Calculated properties

## OH adsorbed on a (111) iridium surface already carrying 1.2 ethylcyclopentadienyl ligands per square nanometer, in-plane cell area 1.61 nm²
optB88-vdW//rev-vdW-DF2 results
remark: the same calculation in rev-vdW-DF2 missed its lab check on clean surfaces
energy of formation from H₂O(g) and H₂(g): 0.08 eV